film of indium(101) [I4/mmm] on Y5Si3(10-10) [P63/mcm], lattice match 2 by r2SCAN+rVV10 => work of separation 2.17 J/m2, closest atomic contact across the interface 2.70 Å, contact potential difference 1.02 eV
film of zirconium triselenide (001) [P21/m] on Ba3W2O9(11-23) [R-3c] by r2SCAN+rVV10 => work of separation 0.256 J/m2, closest atomic contact across the interface 2.99 Å, interface dipole Δ -0.171 eV